Simulation summary

| crystal | space group | system | method | remark | H–Si bond-stretching force constant (closest Si atom among the neighbours of H and of its original site) [eV/Å²] | k_stretch(H–Si) for the 2nd nearest Si neighbouring H or its starting site [eV/Å²] | H–C bond-stretching force constant k (2 closest C among the neighbours of H and of its original site) [eV/Å²] | H–Si bond-stretching force constant (3rd to 4th closest Si atoms among the neighbours of H and of its original site) [eV/Å²] |
|---|---|---|---|---|---|---|---|---|
| 4H-CSi | P6_3mc, hexagonal | C-site H (HC), 4H polytype, quasi-cubic (k) C site, charge +1, H relaxed off the site | HSE06 | from a small supercell, whose images affect the defect strongly; rough, as an atom is too loosely held to be harmonic | 5.0 | -0.5 | 2.7 | 0.8 |